compound; system; method; remark; electromechanical coupling kt² [%]
wurtzite-structure GaN with 12.5% of its cation sites occupied by Sc; fully relaxed, single Ga42Sc6N48 SQS; HSE06; not checked against measurements; 3.3
wurtzite-structure Al0.75Sc0.25N with 16.7% of its cation sites occupied by La; fully relaxed, single Al28Sc12La8N48 SQS; HSE06; the same calculation in r2SCAN+rVV10 missed its lab check; 11.9
wurtzite-structure GaN with 16.7% of its cation sites occupied by Lu; (0001) film, equibiaxial strain +2%, one SQS realization, cell contents Ga40Lu8N48; LDA; not checked against measurements; 9.6
wurtzite AlN with Be on 8.33% of the cation sites and Ti on 8.33% of the cation sites; stress-free, one quasi-random Al40Be4Ti4N48 cell; HSE06; the same calculation in r2SCAN+rVV10 missed its lab check; 8.6
wurtzite Al0.67Sc0.33N with B on 8.33% of the cation sites; (0001) film at +1% biaxial strain, one quasi-random Al28Sc16B4N48 cell; r2SCAN; the same calculation in r2SCAN+rVV10 missed its lab check; 17.4
wurtzite AlN with B on 8.33% of the cation sites, with the dopants filling adjacent basal planes in turn; stress-free, Al44B4N48 cell; r²SCAN+rVV10; this method missed its lab check; 6.5
AlN (wurtzite), Be content 4.17% and Zr content 4.17% of cation sites; fully relaxed, single Al44Be2Zr2N48 SQS; r2SCAN; the same calculation in r2SCAN+rVV10 missed its lab check; 7.6
hexagonal wurtzite Al0.67Sc0.33N having Zn on 6.25% of its cation sites and compensating vacancies on 2.08% of its N sites; fully relaxed, single Al29Sc16Zn3N47 SQS; LDA; the same calculation in r2SCAN+rVV10 missed its lab check; 26.2